Computed values

compound, method, remark, interface binding energy [meV Å⁻²], interlayer separation [Å], interface dipole [eV]
MoxW1−xTe2 (x = 0.75)/ZrS2 vdW heterojunction, r²SCAN+rVV10, "unreliable, as it has next to no gap", 15.8, 3.57, -0.232
WS2/PtSTe vdW heterojunction, r²SCAN+rVV10, -, 16.1, 3.63, 0.0961
GeSe/WSi2N4 vdW heterojunction, r²SCAN+rVV10, -, 19.1, 3.32, 0.209
ZrS2/PtS2 vdW heterojunction, r²SCAN+rVV10, -, 14.2, 3.29, 0.0418
HfS2/MoTeSe vdW heterojunction, r²SCAN+rVV10, -, 15.7, 3.38, 0.0587
WTeS on PtSeS, r²SCAN+rVV10, -, 16.2, 3.31, -0.0331
PtTeSe on PtS2, r²SCAN+rVV10, -, 15.1, 3.35, 0.0293
WSSe/MoTeS vdW heterojunction, r²SCAN+rVV10, -, 18.0, 3.44, -0.122
Mo0.5W0.5Se2 on HfSeS, r²SCAN+rVV10, -, 15.5, 3.43, -0.0471
ZnPS3/In2Se3-oct vdW heterojunction, r²SCAN+rVV10, -, 12.8, 3.50, -0.0788
CdI2/SnSe2 vdW heterojunction, r²SCAN+rVV10, -, 10.6, 3.67, -0.0685
BiClTe/PtSe2 vdW heterojunction, r²SCAN+rVV10, -, 12.9, 3.53, -0.0906